Calculated properties

YHfGa3 (Cmcm); r²SCAN; average volume of yttrium atoms by Bader partitioning 16.1 Å³; average volume of hafnium atoms by Bader partitioning 17.2 Å³; average volume of gallium atoms by Bader partitioning 21.8 Å³
Ag2Au3Zn2 (C2/m); r²SCAN; absorption cross section per particle volume (C_abs/V) for a small sphere immersed in water, 400 to 700 nm 26 μm²/μm³; absorption cross section per particle volume (C_abs/V) for a small sphere immersed in water, 700 to 1350 nm 1.3 μm²/μm³
Rb2KWCl8 (P-1); r²SCAN+U+rVV10; mean energy of the filled chlorine 3p states measured from the valence band edge -2.07 eV
CuFeO(PO4) (Pnma); r²SCAN+U; electron effective mass 48.00 m_e
NiPtCuGa (Pmmm); r²SCAN (remark: metallic, and in good metals electrons carry most of the heat); Wiedemann–Franz electronic thermal conductivity at 300 K 63 W/m·K; bulk/shear modulus ratio 2.49; longitudinal speed of sound 4.93 km s⁻¹; transverse sound velocity 2.52 km s⁻¹; average sound velocity 2.83 km s⁻¹; θ_Debye 360 K; minimum lattice thermal conductivity 1.0 W/m·K
K3Na3Nb8O15(PO4)5 (R32); r²SCAN; bulk/shear modulus ratio 1.89; longitudinal speed of sound 6.81 km s⁻¹; transverse sound velocity 3.80 km s⁻¹; average sound velocity 4.23 km s⁻¹; θ_Debye 533 K; minimum lattice thermal conductivity 1.4 W/m·K
Sc3MgFe2 (P4/mmm); r²SCAN; nearest-neighbour Fe–Fe distance 2.70 Å; Sc–Fe nearest-neighbor distance 2.73 Å; Sc–Mg nearest-neighbor distance 3.21 Å
Hf2Pt4Zn3 (C2/m); r²SCAN; plasma frequency ω_p 4.08 eV; root-mean-square Fermi velocity 6.04 ×10⁵ m/s; figure of merit ρ_0λ 19.0 ×10⁻¹⁶ Ω m²; minimum plasma energy ħω_p 2.81 eV; maximum plasma frequency 5.09 eV; figure of merit ρλ along the optimal transport axis 12.5 ×10⁻¹⁶ Ω m²